With r²SCAN, we obtain for ScAsTe in P4/nmm a net spin moment of 0.00 μB per atom.

Calculations on Al7CrW12O48 in P1 with r²SCAN (remark: the magnetic order is undecided) yield a net spin moment of 0.04 μB per atom.

With r²SCAN, we obtain for GdRu4Sn4Sb2 in I-42m (remark: the magnetic order is undecided) a net spin moment of 0.00 μB per atom.

Calculations on ZrMoN2 in P6_3/mmc with r²SCAN yield a net spin moment of 0.00 μB per atom.

With r²SCAN, we obtain for Fe3CoAl4 in P4/mmm a net spin moment of 0.00 μB per atom.

With r²SCAN, we obtain for Fe5Ni4 in I4/mmm a net spin moment of 1.89 μB per atom.

With HSE06+D3, we obtain for As4S3 in Pnma a net spin moment of 0.00 μB per atom.

With r²SCAN, we obtain for Cs3Sr2H7 in I4/mmm a net spin moment of 0.00 μB per atom.

Calculations on PrPd3O4 in Pm-3n with r²SCAN (remark: 4f moments left out) yield a net spin moment of 0.00 μB per atom.

Calculations on AgGaO2 in Pna21 with HSE yield a net spin moment of 0.00 μB per atom.

Calculations on LaAg3Sn2 in C2/m with r2SCAN+rVV10 yield a net spin moment of 0.00 μB per atom.

Calculations on Sr18Co12O35 in P1 with r²SCAN (remark: the magnetic order is undecided) yield a net spin moment of 0.00 μB per atom.

Calculations on Sc4Sb3 in I-43d with r2SCAN+rVV10 yield a net spin moment of 0.41 μB per atom.

With r²SCAN, we obtain for Mg3Se2S in P-3m1 a net spin moment of 0.00 μB per atom.

With r²SCAN, we obtain for Bi5Pt2O12 in C2/m a net spin moment of 0.00 μB per atom.

Calculations on K2MnS2 in Ibam with r2SCAN+rVV10 yield a net spin moment of 0.00 μB per atom.

Calculations on SrCaYRuO6 in Pc with r²SCAN yield a net spin moment of 0.00 μB per atom.

With r2SCAN+U+rVV10, we obtain for NaSmCoWO6 in P2_1 (remark: 4f moments left out) a net spin moment of 0.00 μB per atom.

With r²SCAN, we obtain for Zr2Mn3Ir in R-3m (remark: the magnetic order is undecided) a net spin moment of 0.41 μB per atom.

Calculations on Bi3SbTe6 in R3m with HSE06+D3 yield a net spin moment of 0.00 μB per atom.

Calculations on CuInSnS4 in I-4 with r2SCAN+rVV10 yield a net spin moment of 0.00 μB per atom.

Calculations on SrGa2As2 in P2/m with HSE yield a net spin moment of 0.00 μB per atom.

With r²SCAN, we obtain for Ru3Ge in P4/mmm a net spin moment of 0.00 μB per atom.

With r2SCAN0, we obtain for Ca16CeZr15O48 in P-1 a net spin moment of 0.00 μB per atom.